Simulation summary

Within EAM (force field), intermetallic WTi3 (R-3m, #166) is found to have a cell volume per atom of 17.3 Å3/atom.